tetragonal AgCu$_{2}$Cl$_{3}$ (I$\bar{4}$m2), (100) facet, film thickness 5.7 Å by PET-OMAD-S (machine-learned potential) → surface formation energy 0.04 J/m²
trigonal Cd$_{3}$STe$_{2}$ (P31m) by DFT-r2SCAN → mass density 5.450 g/cm³, mean nearest-neighbor separation 2.668 Å, lattice constant a 7.744 Å, lattice constant c 7.328 Å, average distance from S to its 4 nearest neighbors 2.592 Å
CdI2-type hafnium(IV) sulfide by HSE06@PBE → theoretical band-gap energy 1.73 eV [observed: band gap 1.96 eV]
rhombohedral BiAlO$_{3}$ (R3c), (11$\bar{2}$0) facet, film thickness 5.4 Å by optB88-vdW (remark: doubtful: it includes the strain energy of another functional's geometry) → surface formation energy 1.15 J/m²
Ta2O5 (Cmmm), (110) surface, 7.4 Å film by DFT-PBE → conduction band minimum below the vacuum level 3.88 eV [observed: Ta2O5 (phase not stated): electron affinity 3.3 eV]
InBP2 (R3m), (11-20) surface, 3.6 Å film by DFT-r2SCAN → mean nearest-neighbor separation 2.036 Å, z$_{max}$ − z$_{min}$ of the slab's atomic positions 2.663 Å, minimum interatomic distance 1.863 Å
monoclinic ordered In$_{0.6}$Al$_{0.4}$As$_{0.8}$Sb$_{0.2}$ (Cm) by PET-OMat-S (machine-learned potential) → Debye temperature derived from elastic moduli 262.7 K
rhombohedral Sn$_{3}$SeS$_{5}$ (R3), atomically thin sheet, 2 layers thick by DFT-HSE06 → theoretical smallest valence-to-conduction band gap at the same k-point 2.196 eV
orthorhombic TiGeSi (Fdd2), (100) facet, film thickness 4.9 Å by BLYP (remark: doubtful: it includes the strain energy of another functional's geometry) → surface formation energy 0.48 J/m²
TiSiO4 (Cmmm), (100) surface, 9.4 Å film by WC → E$_{vac}$ − E$_{VBM}$ 7.48 eV
ScF3 (Pm-3m), Zr substituting for Sc, 1 in 8 by DFT-PBE → theoretical largest eigenvalue gap in the neighborhood of the Fermi level 5.877 eV, theoretical energy separation between the highest filled and lowest empty states 0.000 eV
hexagonal diamond elemental silicon, (11$\bar{2}$0) facet, 9.5 Å thick hydrogen-passivated film by DFT (LDA) → E$_{vac}$ − E$_{VBM}$ 4.86 eV